Y3CuIn5 (space group P-62m) was studied in r²SCAN, where its CIE L* equals 76, its a* coordinate in CIELAB color space equals 0.00, its CIELAB b* equals -2 and its C* (CIELAB color) equals 2.

KBaBiPoO6 (space group P21/m) was studied in r²SCAN, where its CIE L* equals 43, its a* coordinate in CIELAB color space equals -3, its CIELAB b* equals 3 and its C* (CIELAB color) equals 4.